Computed values

* ReZnPbSrO6 (space group I-4): DFT (r2SCAN) cell volume per atom 12.6 Å³/atom
* La2PbI2 (space group R-3m): HSE06+D3 cell volume per atom 41.0 Å³/atom
* Ir4Zr4SiGe3 (space group Pm): SevenNet-0 (machine-learned potential) cell volume per atom 17.0 Å³/atom
* PtLaGe3 (space group Fmm2): DFT (r2SCAN) cell volume per atom 20.3 Å³/atom